DFT results

At the r2SCAN+rVV10 level, IrTi (P4/mmm) (-0.8% uniaxial strain along [110]) shows a density of states within about 0.2 eV of the Fermi level of 0.871 states/eV per atom, a mean Fermi velocity of 4.525 10⁵ m/s, an energy relative to the unstrained cell of 0.485 meV/atom and a uniaxial stress, positive in tension of -1.477 GPa.
At the SCAN level, CuPtBa2 (R3m) shows a density of states within about 0.2 eV of the Fermi level of 0.832 states/eV per atom and a mean Fermi velocity of 3.396 10⁵ m/s.
According to DFT (PBEsol), Al4InNAs4 (R3m) (on the lattice of InAl4NP4) has a density of states within about 0.2 eV of the Fermi level of 0.092 states/eV per atom.
According to HSE06 hybrid DFT, Ga (Pa-3) (remark: doubtful) has a density of states within about 0.2 eV of the Fermi level of 0.348 states/eV per atom.